First-principles data

With PBE, we obtain for MgZnO2 (R3m) (-1.5% biaxial strain in the (0001) plane) a softest optical mode frequency at q = 0 (negative if unstable) of 113.1 1/cm, a direction-averaged optical dielectric constant of 3.789 and an isotropically averaged refractive index n(λ → ∞) of 1.947.
With PBE, we obtain for tetragonal CdO2Sn (P4/nmm, no. 129) a density of states within about 0.2 eV of the Fermi energy of 0.179 states/eV per atom.
With r2SCAN, we obtain for rhombohedral Cu3NaOS (R3m, no. 160) an electron band mass of 1.48 mₑ.
With rev-vdW-DF2, we obtain for trigonal ordered MoS0.5SeTe0.5 (P3m1, no. 156) an E_f of -0.63 eV/atom.
Calculations on rhombohedral BiMn2O6Sc (R3, no. 146) with PBE yield an average volume per atom of 11.9 Å³/atom.
With revPBE, we obtain for In2Ga3Al3N8 (Pm) a calculated minimum direct band gap of 1.268 eV.
Calculations on W3Re (Immm) (+3% uniaxial strain along [001]) with PBEsol yield a calculated E_g of 0.00 eV. When unstrained W3Re (A15, Pm-3n) is measured, the band gap is 0 eV (a metal, no gap).
Calculations on tetragonal Ca2O6SnTi (I4/m, no. 87) with MACE-MPA-0 (machine-learned potential) yield an average volume per atom of 12.2 Å³/atom.
With LDA, we obtain for trigonal P2Pt (P-3m1, no. 164) a density of states within about 0.2 eV of the Fermi energy of 0.354 states/eV per atom.
Calculations on monoclinic BN2Sc (C2/m, no. 12) ((001)-plane biaxial strain: -2.4%) with PBE yield a density of states within about 0.2 eV of the Fermi energy of 0.151 states/eV per atom, a ΔE vs. the undeformed cell of 18.23 meV per atom and an average in-plane stress (σ_xx + σ_yy)/2 (tensile > 0) of -12.57 GPa.
With PBEsol, we obtain for rhombohedral ordered Hf0.5Zr0.5H2 (R-3m, no. 166) a density of states within about 0.4 eV of the Fermi energy of 0.292 states/eV per atom.
Calculations on monoclinic La4O3S3 (P2/m, no. 10) with PET-MAD-S 1.6 (machine-learned potential) yield an average volume per atom of 21.9 Å³/atom.
With PBE, we obtain for rhombohedral HgO3Pb (R32, no. 155) ((0001)-plane biaxial strain: +2%) a calculated E_g of 0.00 eV.
Calculations on trigonal CGe7 (P3m1, no. 156) ((0001)-plane biaxial strain: +0.8%) with PBEsol (remark: doubtful: the k-mesh, or the interpolation on it, may be too coarse) yield a density of states within about 0.2 eV of the Fermi energy of 0.111 states/eV per atom.
Calculations on rhombohedral AsCsF6 (R-3, no. 148) with r²SCAN+rVV10+SOC yield an E_f of -2.71 eV/atom.
Calculations on orthorhombic O9SeW2 (Cmmm, no. 65) (constrained to the W2CrO9 lattice) with PBE yield an avg. NN distance r_NN of 1.874 Å and an average distance from the Se site to its 6 nearest neighbors of 1.854 Å.